free-standing (111) slab of monoclinic (P21/c) ZrO₂ with 6 cation layers, no surface passivation, Al incorporated on Zr sites of the uppermost cation layer, 2 per 49 Å² cell along with 1 oxygen vacancy by PBEsol on r²SCAN+rVV10 geometries (remark: the same calculation in r2SCAN+rVV10 missed its lab check) -> segregation energy relative to the film center (negative = favorable) -0.760 eV per Al
free-standing (111) slab of polar orthorhombic (Pca21) HfO₂ with 6 cation layers, polar axis c, 1 OH⁻ on the positive face and 1 H⁺ on the negative face, with 2 Al for Hf and 1 O vacancy per 45 Å² cell, dopants in the outermost cation layer at the positive face by LDA on r²SCAN+rVV10 geometries (remark: the same calculation in r2SCAN+rVV10 missed its lab check; includes a lasting rearrangement of the host; the doped film is only metastable with the dopants in the middle) -> segregation energy relative to the film center (negative = favorable) -0.884 eV per Al
(100)-oriented freestanding β-Ga₂O₃ (C2/m) film 6 cation layers thick, 1 substitutional Al on Ga sites per 35 Å² cell, first cation layer, no adsorbates, 2×1 in-plane supercell, hkl relative to a 12.2 Å × 3.0 Å × 5.8 Å cell by LDA on r²SCAN+rVV10 geometries (remark: the same calculation in r2SCAN+rVV10 missed its lab check) -> segregation energy relative to the film center (negative = favorable) 0.284 eV per Al
free-standing rutile (P42/mnm) GeO₂(110) slab with 6 cation layers, 2×1, bare, 2 Al for Ge and 1 O vacancy per cell (36 Å²), dopants in the cation layer just beneath the outermost one by PBEsol on r²SCAN+rVV10 geometries (remark: the same calculation in r2SCAN+rVV10 missed its lab check) -> segregation energy relative to the film center (negative = favorable) -0.176 eV per Al